compound	space group	system	theory	remark	result
Ni2Sb2Sr	P4/nmm, tetragonal	neutral Ni vacancy (5-fold site), 30-atom cell	r2SCAN+rVV10	-	near-Fermi-level density of states (DOS, window half-width ≈ 0.4 eV) 0.550 states/eV per atom
CsLa2CuSe4	Cmcm	-	PBEsol0	-	calculated maximum bandgap in the neighbourhood of the Fermi energy 2.437 eV; calculated occupied-unoccupied gap 2.437 eV
Ag2InSr2	P4/mbm, tetragonal	-	PBEsol	without LO-TO splitting	highest Γ-point phonon frequency 148 cm-1
AgInHfS4	Imma	Pb substituting for In, 1 in 4	rev-vdW-DF2	-	substitution energy 1.0 eV
ZrPdIn2	Cmcm	-	r2SCAN+SOC	-	near-Fermi-level density of states (DOS, window half-width ≈ 0.2 eV) 0.548 states/eV per atom
NpPd3	P6_3/mmc, hexagonal	(0001)-oriented surface, 21.3 Å film	PBEsol	-	net spin moment 0.8 μB/atom
CaCo4As2	-	(100) film, about 14 Å thick (on the ordered crystal's own axes), with P for the outermost As	PBEsol	doubtful	net spin moment 0.2 μB/atom
Ir8Nb	I4/mmm, tetragonal	(110)-oriented surface, 11.6 Å film	HISS	-	work function φ 5.3 eV
LaPtPdIn	P-6m2	-	PET-MAD-S 1.6 (machine-learned potential)	-	C44 29.47 GPa; Poisson's ratio (Voigt–Reuss–Hill average) 0.335; longitudinal sound velocity v_l (polycrystalline) 3.490 km s⁻¹; transverse sound velocity v_t of the polycrystalline aggregate 1.737 km s⁻¹; elastic Debye temperature θ_D 207.3 K
BaO2Pb	Pmc2_1, orthorhombic	-	HSE06+D3	doubtful	average electron effective mass 0.54 m₀
FeGeNb	Pnma, orthorhombic	(010)-oriented surface, 9.5 Å film	HSE12s	doubtful: it includes the strain energy of another functional's geometry	surface formation energy -1.5 J/m²
MgTiZn2	-	(110) film, about 9 Å thick	PBEsol	-	work function φ 4.4 eV
As2CaGa2	P6_3/mmc, hexagonal	-	r2SCAN	-	cell parameter a 3.975 angstrom; c 16.72 angstrom
Pt2SSe2Te	P21	sheet, 3 layers	r2SCAN+rVV10	-	average electron effective mass 0.76 m₀
Y3Fe4Si4	I-43m	neutral Y-on-Fe antisite, 33-atom cell	r2SCAN	-	average displacement of first-nearest-neighbor atoms away from the defect site 0.225 angstrom; largest atomic shift in the host crystal 0.597 angstrom
B2 ruthenium monoaluminide	Pm-3m, cubic	Re substituting for Al, 1 in 16	r2SCAN	-	cell parameter a 2.988 angstrom; average nearest-neighbor distance at the 8-coordinate dopant site 2.570 angstrom; volumetric strain based on volume per atom 0.566 %